Computed values

Compound  Theory  Remark  Reaction energy with each species adsorbed separately [eV]
CHNH* → CNH* + H* on the Al-terminated Al3Ta(110) surface  optB88-vdW//rev-vdW-DF2  not checked against measurements  0.97